DFT results

K₂LiAgTiS₄ (space group P1) was studied in MACE-MPA-0+D3(BJ) (machine-learned potential), where its mean atomic volume equals 23.6 A^3/atom.

Within rev-vdW-DF2, TaGaOCl₄ (space group P1) is found to have a mean atomic volume of 22.9 A^3/atom.

BaSrIn₂P₂ (space group Imma) was studied in GGA-PBEsol, where its mean atomic volume equals 29.7 A^3/atom.

Nb₄SnAuC₂ (space group C2/m) was studied in PET-OMat-S (machine-learned potential), where its mean atomic volume equals 15.7 A^3/atom.

Within GGA-PBEsol, Y₆SiTe₃S₂ (space group C2/m) is found to have a mean atomic volume of 24.8 A^3/atom.

SrPb₂Te₃ (space group Immm) was studied in r²SCAN, where its mean atomic volume equals 36.0 A^3/atom.

Nb2CrMo3 (space group R-3m) was studied in OFR2, where its mean atomic volume equals 16.0 A^3/atom.

In5P3As2 (space group R-3m) was studied in GGA-PBEsol, where its mean atomic volume equals 21.2 A^3/atom.

Hf₂AuSi₂ (space group P4/mbm) was studied in MACE-MPA-0 (machine-learned potential), where its mean atomic volume equals 17.1 A^3/atom.

Within HSE, Hf₂CrIr (space group P4/mmm) is found to have a mean atomic volume of 17.2 A^3/atom.

Co₃Ni (space group R3̄m) was studied in SevenNet-l3i5 (machine-learned potential), where its mean atomic volume equals 10.9 A^3/atom.

KSrSb (space group P6₃/mmc) was studied in LDA, where its mean atomic volume equals 32.7 A^3/atom.